When Sr3Ca3As4P2 in P-62m is calculated with LDA, the ΔE_mix vs. P-62m Ca3As2P and P-62m Sr3As2P is 14.87 meV per atom.